Simulation summary

## zinc interstitial in amorphous Ir$_{45}$Ta$_{55}$, inserted into the largest voids, then relaxed, average over sites
PBEsol on r²SCAN geometries results
remark: the same calculation in r2SCAN missed its lab check; a learned potential made the glass; other atoms move most in some hops; single hops understate the barrier to diffusion
migration barrier of the lowest-energy single hop, relative to its starting site: 1.37 eV